First-principles data

Q: What does non-SCC DFTB+LJ (tight binding) give for a nanosheet of BN [P$\bar{6}$m2] (3 layers thick)?
A: The electron effective mass m* is 0.54 mₑ.

Task: estimate the r2SCAN+D3(BJ) result for Bi$_3$SbS$_2$Se$_4$ [Cm].
Answer: electron effective mass m* 0.17 mₑ